Calculated properties

1. W3GeSi5 in Fmm2, no. 42, (001) in-plane biaxial strain of +3%: PET-MAD-S 1.6 (machine-learned potential) energy relative to the unstrained structure 30.67 meV atom⁻¹, ⟨σ_∥⟩ (tension positive) 11.41 GPa
2. beta-germanium nitride, (0001) plane strained biaxially by +1.5%, remaining dimensions unchanged: PET-MAD-S 1.6 (machine-learned potential) energy relative to the unstrained structure 7.635 meV atom⁻¹, ⟨σ_∥⟩ (tension positive) 6.417 GPa
3. marcasite-type ruthenium diantimonide, (001) in-plane biaxial strain of -1.2%: PBE energy relative to the unstrained structure 6.294 meV atom⁻¹, ⟨σ_∥⟩ (tension positive) -3.868 GPa
4. RbZn4As3 in P4/mmm, -0.8% uniaxial strain along [110]: PBEsol energy relative to the unstrained structure 0.204 meV atom⁻¹, uniaxial stress σ (positive in tension) -0.317 GPa
5. ordered InSe0.125S0.125Te0.75 in Cmm2, no. 35, ε = +3% along [010], all other strain components zero: PBE energy relative to the unstrained structure 2.543 meV atom⁻¹, uniaxial stress σ (positive in tension) 0.820 GPa
6. ScGaO3 in C2/m, no. 12, (010) in-plane biaxial strain of +1.2%: PET-OMat-S (machine-learned potential) energy relative to the unstrained structure 2.995 meV atom⁻¹, ⟨σ_∥⟩ (tension positive) 3.259 GPa
7. BiRu2AsO6 in R3, +0.5% biaxial strain in the (0001) plane: PBEsol energy relative to the unstrained structure 0.568 meV atom⁻¹, ⟨σ_∥⟩ (tension positive) 1.703 GPa
8. PtCu3As2 in P-4m2, no. 115, [001], [110] shear strain component = +1.5%: MACE-MPA-0 (machine-learned potential) energy relative to the unstrained structure 0.021 meV atom⁻¹, shearing stress 0.028 GPa
9. Ag in R-3m, +3% uniaxial strain along [1-100], other dimensions held: PET-OMAD-S (machine-learned potential) energy relative to the unstrained structure 6.812 meV atom⁻¹, uniaxial stress σ (positive in tension) 4.363 GPa
10. ordered Cd0.5Zn0.5Se in P3m1, no. 156, [1-100], [0001] shear strain component = +1.5%: PBEsol energy relative to the unstrained structure 0.303 meV atom⁻¹, shearing stress 0.253 GPa
11. Zr2TiSiO8 in I-4m2, -1% biaxial strain in the (001) plane: MACE-MPA-0 (machine-learned potential) energy relative to the unstrained structure 2.446 meV atom⁻¹, ⟨σ_∥⟩ (tension positive) -3.312 GPa
12. ordered Zr0.5Ti0.5Si2 in F222, no. 22, (001) in-plane biaxial strain of +0.8%: PET-OMAD-S (machine-learned potential) energy relative to the unstrained structure 1.523 meV atom⁻¹, ⟨σ_∥⟩ (tension positive) 2.007 GPa
13. chalcopyrite copper gallium sulfide, (100) in-plane biaxial strain of +1.2%: CHGNet 0.3.0 (machine-learned potential) energy relative to the unstrained structure 0.494 meV atom⁻¹, ⟨σ_∥⟩ (tension positive) 0.310 GPa
14. NiCu2Zn in P4/mmm, no. 123, (001) in-plane biaxial strain of +2%: PET-MAD-S 1.6 (machine-learned potential) energy relative to the unstrained structure 4.966 meV atom⁻¹, ⟨σ_∥⟩ (tension positive) 3.151 GPa
15. carbon (C), sheet, ε_biax = -0.5% in plane: GFN1-xTB (tight binding) energy relative to the unstrained structure 1.991 meV atom⁻¹, average in-plane stress σ_2D (+ tensile, − compressive) -2.471 N/m
16. MoSTe in R3m, no. 160, (0001) plane strained biaxially by +3%, remaining dimensions unchanged: PET-OMAD-S+D3(BJ) (machine-learned potential) energy relative to the unstrained structure 26.01 meV atom⁻¹, ⟨σ_∥⟩ (tension positive) 6.768 GPa
17. rhombohedral Sb in R-3m, +2% biaxial strain in the (0001) plane, other dimensions held: PBEsol energy relative to the unstrained structure 9.319 meV atom⁻¹, ⟨σ_∥⟩ (tension positive) 2.420 GPa
18. ordered Si0.875Ge0.125 in P-43m, no. 215, (001) in-plane biaxial strain of +1.2%: GFN1-xTB (tight binding) energy relative to the unstrained structure 2.523 meV atom⁻¹, ⟨σ_∥⟩ (tension positive) 1.482 GPa
19. GeSi2N4 in Cc, no. 9, -0.5% [010] uniaxial strain: GFN1-xTB (tight binding) energy relative to the unstrained structure 0.200 meV atom⁻¹, uniaxial stress σ (positive in tension) -1.175 GPa
20. TaMoGeSi3 in Amm2, no. 38, (001) in-plane biaxial strain of -0.75%: PET-OMAD-S (machine-learned potential) energy relative to the unstrained structure 1.853 meV atom⁻¹, ⟨σ_∥⟩ (tension positive) -2.822 GPa
21. K2Na2OI2 in I4/mmm, no. 139, (001) plane strained biaxially by +3.6%, remaining dimensions unchanged: PET-OMAD-S+D3(BJ) (machine-learned potential) energy relative to the unstrained structure 9.141 meV atom⁻¹, ⟨σ_∥⟩ (tension positive) 1.305 GPa
22. CoPtSi2 in Pmc21, +0.75% biaxial strain in the (001) plane: MACE-MPA-0 (machine-learned potential) energy relative to the unstrained structure 1.492 meV atom⁻¹, ⟨σ_∥⟩ (tension positive) 2.361 GPa
23. MoReS4, sheet, ε_biax = +1.6% in plane: CHGNet 0.3.0 (machine-learned potential) energy relative to the unstrained structure 5.854 meV atom⁻¹, average in-plane stress σ_2D (+ tensile, − compressive) 1.913 N/m
24. ordered ZnS0.75Se0.25 in P3m1, no. 156, (11-20) in-plane biaxial strain of +1.5%: CHGNet 0.3.0 (machine-learned potential) energy relative to the unstrained structure 2.457 meV atom⁻¹, ⟨σ_∥⟩ (tension positive) 1.305 GPa
25. ordered Cd0.5Zn0.5Ga2O4 in F-43m, no. 216, +2.4% [110] uniaxial strain: SCAN energy relative to the unstrained structure 3.313 meV atom⁻¹, uniaxial stress σ (positive in tension) 4.367 GPa
26. PtNiGeSi in Pmc2_1, no. 26, (001) in-plane biaxial strain of +0.5%: PET-OMat-S (machine-learned potential) energy relative to the unstrained structure 0.365 meV atom⁻¹, ⟨σ_∥⟩ (tension positive) 0.780 GPa
27. ordered GaP0.5Sb0.25As0.25 in Cm, no. 8, (001) in-plane biaxial strain of +1.2%: PBEsol energy relative to the unstrained structure 2.463 meV atom⁻¹, ⟨σ_∥⟩ (tension positive) 1.531 GPa
28. MgCd2Zn3O6 in P3m1, +1% biaxial strain in the (0001) plane: LDA energy relative to the unstrained structure 1.218 meV atom⁻¹, ⟨σ_∥⟩ (tension positive) 1.655 GPa
29. MoW2N3 in P-62c, no. 190, (11-20) in-plane biaxial strain of +2%: TPSS (remark: doubtful) energy relative to the unstrained structure 14.48 meV atom⁻¹
30. ordered Sn0.5Ge0.25Si0.25O2 in C2, no. 5, (001) in-plane biaxial strain of -1%: MACE-MPA-0+D3(BJ) (machine-learned potential) energy relative to the unstrained structure 0.206 meV atom⁻¹, ⟨σ_∥⟩ (tension positive) -0.205 GPa
31. WTiSe3Te, sheet, ε_biax = -0.75% in plane: PET-OMat-S (machine-learned potential) energy relative to the unstrained structure 1.185 meV atom⁻¹, average in-plane stress σ_2D (+ tensile, − compressive) -0.730 N/m
32. Mg3ZnO4 in Pm-3m, +2.25% shear strain between [001] and [110]: r2SCAN energy relative to the unstrained structure 2.066 meV atom⁻¹, shearing stress 3.123 GPa